DFT results

Ag$_{2}$CdGaF$_{8}$ (P2/m, No. 10)
functional: r²SCAN
hull distance: 41 meV/atom
atomisation energy per atom: 3.48 eV atom⁻¹
density: 5.30 g cm⁻³

Ba$_{2}$Sr$_{4}$Ca$_{5}$ (C2/m, No. 12)
functional: r²SCAN
remark: metallic, and in good metals electrons carry most of the heat
bulk/shear modulus ratio: 1.75
longitudinal elastic wave velocity (v$_{l}$): 3.05 km/s
transverse elastic wave velocity v$_{t}$: 1.74 km/s
average elastic wave velocity v$_{m}$: 1.93 km/s
Debye temperature (Θ$_{D}$): 153 K
κ$_{L}$,min: 0.26 W/(m K)

Sc3Cu2Ga (P4/mmm)
functional: r²SCAN
imaginary part of the dielectric constant due to interband transitions at 0.5 eV: 55
imaginary part of the dielectric constant due to interband transitions at 0.75 eV: 24
imaginary part of the dielectric constant due to interband transitions at 1 eV: 18
imaginary part of the dielectric constant due to interband transitions at 1.25 eV: 17
imaginary part of the dielectric constant due to interband transitions at 1.5 eV: 16
imaginary part of the dielectric constant due to interband transitions at 2 eV: 15

SrPdO$_{2}$ (Cmcm, No. 63)
functional: r²SCAN
energy separation between the two highest valence bands: 0.71 eV